DFT results

Calculations on Sr2PdPt in P21/m with r2SCAN meta-GGA yield a plasma frequency of 1.79 eV, a rms Fermi velocity of 4.15 ×10⁵ m/s, a resistivity times mean free path of 74.8 ×10⁻¹⁶ Ω m², a lowest plasma frequency of 1.48 eV, a highest plasma frequency of 2.15 eV and a resistivity times mean free path along best axis of 49.0 ×10⁻¹⁶ Ω m².
Calculations on NiAuAl in I4mm with r2SCAN meta-GGA yield a plasma frequency of 6.82 eV, a rms Fermi velocity of 8.22 ×10⁵ m/s, a resistivity times mean free path of 8.81 ×10⁻¹⁶ Ω m², a lowest plasma frequency of 6.19 eV, a highest plasma frequency of 7.12 eV and a resistivity times mean free path along best axis of 8.14 ×10⁻¹⁶ Ω m².
Calculations on YMgAgAl in F-43m with r2SCAN meta-GGA yield a plasma frequency of 5.27 eV, a rms Fermi velocity of 8.26 ×10⁵ m/s and a resistivity times mean free path of 14.7 ×10⁻¹⁶ Ω m².
With r2SCAN meta-GGA, we obtain for SrAuIn5 in P4/mmm a plasma frequency of 5.60 eV, a rms Fermi velocity of 8.57 ×10⁵ m/s, a resistivity times mean free path of 14.6 ×10⁻¹⁶ Ω m², a lowest plasma frequency of 5.07 eV, a highest plasma frequency of 5.85 eV and a resistivity times mean free path along best axis of 13.8 ×10⁻¹⁶ Ω m².
Calculations on Ti12In3Ga in P4/mmm with r2SCAN meta-GGA yield a plasma frequency of 2.80 eV, a rms Fermi velocity of 3.04 ×10⁵ m/s, a resistivity times mean free path of 20.4 ×10⁻¹⁶ Ω m², a lowest plasma frequency of 2.48 eV, a highest plasma frequency of 2.95 eV and a resistivity times mean free path along best axis of 18.1 ×10⁻¹⁶ Ω m².
Calculations on Ca3PtGe3 in C2/m with r2SCAN meta-GGA yield a plasma frequency of 3.01 eV, a rms Fermi velocity of 5.44 ×10⁵ m/s, a resistivity times mean free path of 30.9 ×10⁻¹⁶ Ω m², a lowest plasma frequency of 1.97 eV, a highest plasma frequency of 4.20 eV and a resistivity times mean free path along best axis of 17.1 ×10⁻¹⁶ Ω m².
With r2SCAN meta-GGA, we obtain for MgZr2Nb in C2/m a plasma frequency of 4.26 eV, a rms Fermi velocity of 4.22 ×10⁵ m/s, a resistivity times mean free path of 12.2 ×10⁻¹⁶ Ω m², a lowest plasma frequency of 3.64 eV, a highest plasma frequency of 4.93 eV and a resistivity times mean free path along best axis of 9.41 ×10⁻¹⁶ Ω m².
Calculations on Hf3NbC4 in R-3m with r2SCAN meta-GGA yield a plasma frequency of 4.24 eV, a rms Fermi velocity of 6.00 ×10⁵ m/s, a resistivity times mean free path of 17.0 ×10⁻¹⁶ Ω m², a lowest plasma frequency of 3.89 eV, a highest plasma frequency of 4.40 eV and a resistivity times mean free path along best axis of 15.8 ×10⁻¹⁶ Ω m².
Calculations on NbAuBi in I4/mmm with r2SCAN meta-GGA yield a plasma frequency of 4.71 eV, a rms Fermi velocity of 6.15 ×10⁵ m/s, a resistivity times mean free path of 15.1 ×10⁻¹⁶ Ω m², a lowest plasma frequency of 2.42 eV, a highest plasma frequency of 5.52 eV and a resistivity times mean free path along best axis of 11.4 ×10⁻¹⁶ Ω m².
With r2SCAN meta-GGA, we obtain for Ca3Pd7P4 in C2/m a plasma frequency of 2.73 eV, a rms Fermi velocity of 3.30 ×10⁵ m/s, a resistivity times mean free path of 23.6 ×10⁻¹⁶ Ω m², a lowest plasma frequency of 2.04 eV, a highest plasma frequency of 3.44 eV and a resistivity times mean free path along best axis of 15.0 ×10⁻¹⁶ Ω m².
With r2SCAN meta-GGA, we obtain for Y2Ni3AlGe4 in P-4m2 a plasma frequency of 4.38 eV, a rms Fermi velocity of 5.86 ×10⁵ m/s, a resistivity times mean free path of 16.0 ×10⁻¹⁶ Ω m², a lowest plasma frequency of 2.85 eV, a highest plasma frequency of 4.98 eV and a resistivity times mean free path along best axis of 12.8 ×10⁻¹⁶ Ω m².
Calculations on Pt2RhIn in I4/mmm with r2SCAN meta-GGA yield a plasma frequency of 5.06 eV, a rms Fermi velocity of 4.63 ×10⁵ m/s, a resistivity times mean free path of 11.0 ×10⁻¹⁶ Ω m², a lowest plasma frequency of 5.06 eV, a highest plasma frequency of 5.07 eV and a resistivity times mean free path along best axis of 10.1 ×10⁻¹⁶ Ω m².
With r²SCAN+rVV10, we obtain for MnNbTe5 in P21/m a plasma frequency of 1.56 eV, a rms Fermi velocity of 2.85 ×10⁵ m/s, a resistivity times mean free path of 63.4 ×10⁻¹⁶ Ω m², a lowest plasma frequency of 1.10 eV, a highest plasma frequency of 2.01 eV and a resistivity times mean free path along best axis of 43.5 ×10⁻¹⁶ Ω m².
With r2SCAN meta-GGA, we obtain for SrCa5Pd6 in Immm a plasma frequency of 4.15 eV, a rms Fermi velocity of 6.48 ×10⁵ m/s, a resistivity times mean free path of 20.2 ×10⁻¹⁶ Ω m², a lowest plasma frequency of 4.14 eV, a highest plasma frequency of 4.17 eV and a resistivity times mean free path along best axis of 19.2 ×10⁻¹⁶ Ω m².
With r2SCAN meta-GGA, we obtain for Ca2Ir5SnSi2 in P4/mbm a plasma frequency of 3.58 eV, a rms Fermi velocity of 5.89 ×10⁵ m/s, a resistivity times mean free path of 23.8 ×10⁻¹⁶ Ω m², a lowest plasma frequency of 2.43 eV, a highest plasma frequency of 5.18 eV and a resistivity times mean free path along best axis of 12.4 ×10⁻¹⁶ Ω m².
Calculations on CaNiCu in Cm with r2SCAN meta-GGA yield a plasma frequency of 4.25 eV, a rms Fermi velocity of 4.91 ×10⁵ m/s, a resistivity times mean free path of 14.1 ×10⁻¹⁶ Ω m², a lowest plasma frequency of 3.77 eV, a highest plasma frequency of 4.58 eV and a resistivity times mean free path along best axis of 11.7 ×10⁻¹⁶ Ω m².
With r2SCAN meta-GGA, we obtain for ScMoCr4 in F-43m a plasma frequency of 4.45 eV, a rms Fermi velocity of 4.25 ×10⁵ m/s and a resistivity times mean free path of 11.0 ×10⁻¹⁶ Ω m².
With r2SCAN meta-GGA, we obtain for La2Ni2In in Pbam a plasma frequency of 2.77 eV, a rms Fermi velocity of 3.31 ×10⁵ m/s, a resistivity times mean free path of 22.5 ×10⁻¹⁶ Ω m², a lowest plasma frequency of 2.11 eV, a highest plasma frequency of 3.54 eV and a resistivity times mean free path along best axis of 14.9 ×10⁻¹⁶ Ω m².
Calculations on Eu2NiPdGa4 in Amm2 with r2SCAN meta-GGA yield a plasma frequency of 3.62 eV, a rms Fermi velocity of 3.92 ×10⁵ m/s, a resistivity times mean free path of 16.3 ×10⁻¹⁶ Ω m², a lowest plasma frequency of 3.26 eV, a highest plasma frequency of 4.16 eV and a resistivity times mean free path along best axis of 12.3 ×10⁻¹⁶ Ω m².
With r2SCAN meta-GGA, we obtain for La2Y3Ge4 in P21/c a plasma frequency of 1.62 eV, a rms Fermi velocity of 2.30 ×10⁵ m/s, a resistivity times mean free path of 48.3 ×10⁻¹⁶ Ω m², a lowest plasma frequency of 1.00 eV, a highest plasma frequency of 1.98 eV and a resistivity times mean free path along best axis of 34.0 ×10⁻¹⁶ Ω m².
Calculations on Ba2Au5Zn5 in Pmmm with r2SCAN meta-GGA yield a plasma frequency of 5.04 eV, a rms Fermi velocity of 7.13 ×10⁵ m/s, a resistivity times mean free path of 16.0 ×10⁻¹⁶ Ω m², a lowest plasma frequency of 3.82 eV, a highest plasma frequency of 6.67 eV and a resistivity times mean free path along best axis of 9.95 ×10⁻¹⁶ Ω m².
Calculations on TiAl28 in I-43m with r2SCAN meta-GGA yield a plasma frequency of 4.90 eV, a rms Fermi velocity of 5.56 ×10⁵ m/s and a resistivity times mean free path of 12.6 ×10⁻¹⁶ Ω m².
Calculations on NaZn3(CO3)4 in R32 with r2SCAN meta-GGA yield a plasma frequency of 1.29 eV, a rms Fermi velocity of 1.56 ×10⁵ m/s, a resistivity times mean free path of 48.0 ×10⁻¹⁶ Ω m², a lowest plasma frequency of 0.78 eV, a highest plasma frequency of 1.47 eV and a resistivity times mean free path along best axis of 37.6 ×10⁻¹⁶ Ω m².
With r2SCAN meta-GGA, we obtain for Fe3CoB4 in Pm a plasma frequency of 1.96 eV, a rms Fermi velocity of 1.72 ×10⁵ m/s, a resistivity times mean free path of 24.6 ×10⁻¹⁶ Ω m², a lowest plasma frequency of 1.18 eV, a highest plasma frequency of 2.43 eV and a resistivity times mean free path along best axis of 17.5 ×10⁻¹⁶ Ω m².
With r2SCAN meta-GGA, we obtain for K3LiAuO4 in C2/c a plasma frequency of 0.62 eV, a rms Fermi velocity of 0.53 ×10⁵ m/s, a resistivity times mean free path of 73.7 ×10⁻¹⁶ Ω m², a lowest plasma frequency of 0.42 eV, a highest plasma frequency of 0.89 eV and a resistivity times mean free path along best axis of 39.4 ×10⁻¹⁶ Ω m².
Calculations on BaZrBi2 in R-3m with r²SCAN+rVV10 yield a plasma frequency of 2.19 eV, a rms Fermi velocity of 5.61 ×10⁵ m/s, a resistivity times mean free path of 59.0 ×10⁻¹⁶ Ω m², a lowest plasma frequency of 1.89 eV, a highest plasma frequency of 2.33 eV and a resistivity times mean free path along best axis of 52.7 ×10⁻¹⁶ Ω m².
With r2SCAN meta-GGA, we obtain for SrNi2Zn in R3m a plasma frequency of 4.26 eV, a rms Fermi velocity of 4.47 ×10⁵ m/s, a resistivity times mean free path of 12.7 ×10⁻¹⁶ Ω m², a lowest plasma frequency of 2.48 eV, a highest plasma frequency of 4.91 eV and a resistivity times mean free path along best axis of 9.61 ×10⁻¹⁶ Ω m².
With r²SCAN+rVV10, we obtain for BaAgAuBi2 in P21/m a plasma frequency of 3.93 eV, a rms Fermi velocity of 7.07 ×10⁵ m/s, a resistivity times mean free path of 24.6 ×10⁻¹⁶ Ω m², a lowest plasma frequency of 2.19 eV, a highest plasma frequency of 4.57 eV and a resistivity times mean free path along best axis of 18.5 ×10⁻¹⁶ Ω m².
With r2SCAN meta-GGA, we obtain for Tl2F5 in C2/c a plasma frequency of 2.99 eV, a rms Fermi velocity of 5.36 ×10⁵ m/s, a resistivity times mean free path of 30.6 ×10⁻¹⁶ Ω m², a lowest plasma frequency of 2.82 eV, a highest plasma frequency of 3.26 eV and a resistivity times mean free path along best axis of 27.6 ×10⁻¹⁶ Ω m².
With r2SCAN meta-GGA, we obtain for LaMgCu2 in R-3m a plasma frequency of 4.98 eV, a rms Fermi velocity of 5.34 ×10⁵ m/s, a resistivity times mean free path of 11.7 ×10⁻¹⁶ Ω m², a lowest plasma frequency of 3.21 eV, a highest plasma frequency of 5.66 eV and a resistivity times mean free path along best axis of 9.25 ×10⁻¹⁶ Ω m².
With r2SCAN meta-GGA, we obtain for Mg3PdGa3Si2 in P-62m a plasma frequency of 4.52 eV, a rms Fermi velocity of 8.87 ×10⁵ m/s, a resistivity times mean free path of 22.4 ×10⁻¹⁶ Ω m², a lowest plasma frequency of 4.11 eV, a highest plasma frequency of 5.25 eV and a resistivity times mean free path along best axis of 18.1 ×10⁻¹⁶ Ω m².
With r2SCAN meta-GGA, we obtain for CrMn2Ru in Fm-3m a plasma frequency of 2.53 eV, a rms Fermi velocity of 3.10 ×10⁵ m/s, a resistivity times mean free path of 26.0 ×10⁻¹⁶ Ω m² and a spin polarisation of current of 30 %.